Compound	Space group	System	Functional	Remark	Result	lab value
wurtzite AlP	P63mc	-	RPBE+D3	-	calculated E_gap 2.03 eV	AlP (phase not stated): band gap 2.45 eV (approximate)
CdMgTe2	Pmmm	on the lattice of CdMnTe2	PBEsol	doubtful	density of states N(E) averaged over approximately EF ± 0.4 eV 0.214 states/eV per atom	-
MnP-type PtSi	-	-	SCAN	-	density of states N(E) averaged over approximately EF ± 0.2 eV 0.229 states/eV per atom	-
Tl2Y2S3O	Pm	+2% biaxial strain in the (001) plane, other dimensions held	PBEsol	-	hole effective mass (harmonic mean over directions) 0.422 m_e; strain energy per atom 6.819 meV per atom; half-trace of the in-plane stress tensor (compression negative) 2.355 GPa	-
ordered In₀.₅Al₀.₅N	Cm, monoclinic	under biaxial strain of -0.8% in the (001) plane	PBE	-	electron effective mass 0.18 m_e	-
Hg2Mn2N	Cmmm	-	PBE	-	density of states N(E) averaged over approximately EF ± 0.4 eV 0.625 states/eV per atom; largest single-site spin moment (m_max) 4.027 μ_B	-
Fe₃Pt₆Ni₂Ag	C2/m, monoclinic	under biaxial strain of +1.2% in the (010) plane	PBE	-	density of states N(E) averaged over approximately EF ± 0.4 eV 0.924 states/eV per atom; spin polarisation of the electronic states near the Fermi level -51.60 %; largest single-site spin moment (m_max) 3.227 μ_B; strain energy per atom 4.300 meV per atom; half-trace of the in-plane stress tensor (compression negative) 4.090 GPa	-
TaWSe4	P-3m1	-	rev-vdW-DF2	-	calculated E_gap 0.00 eV	-
InGaSSe	-	2D sheet, ε_biax = +1% in plane	PBE0@PBE	doubtful	E_vac − E_VBM 6.79 eV	-
ordered Al₀.₅In₁.₅O₃	R3, rhombohedral	-	PBE	doubtful	hole effective mass (harmonic mean over directions) 2.631 m_e	-
Cr₃ZnFe₈O₁₆	P4̄m2, tetragonal	-	PBE+U	-	magnetization M 1.00 μ_B/atom	-
Sn₄S₅SeTe₂	Cm, monoclinic	under biaxial strain of +3% in the (010) plane	PBE	doubtful: the average over energy may be far from the value at the Fermi level itself, and can even change the other way	density of states N(E) averaged over approximately EF ± 0.4 eV 0.189 states/eV per atom	-